Q: What does PBE+D3(BJ) give for GeSiO4 (010) [P2_1/c] (slab thickness = 4.3 Å)?
A: The electron affinity χ is 5.64 eV.

Q: What does LDA give for a sheet of HfZrSn2Te8?
A: The density of states N(E) averaged over approximately EF ± 0.4 eV is 0.415 states/eV per atom and the E_mix (reference: ZrSnTe4 and HfSnTe4 sheets of the same type) is -0.003 meV per atom.

Q: What does r2SCAN+D3(BJ) give for a sheet of 4H-PbI2 [P63mc] (2 layers)?
A: The mean nearest-neighbour distance is 3.244 Å, the distance between the outermost atomic planes is 10.86 Å and the mean interlayer d-spacing is 7.105 Å.

Q: What does GGA-PBEsol give for an indium dopant on a germanium site (next to 3 S and 3 Se) in Ge3SSeTe [P3m1] (substitution level 1/12)?
A: The lattice parameter along the a axis is 3.953 Å, the unit-cell edge length c is 10.02 Å, the ⟨dNN⟩ (dopant site, 6-fold coordination) is 2.848 Å and the change in average atomic volume is 0.846 %.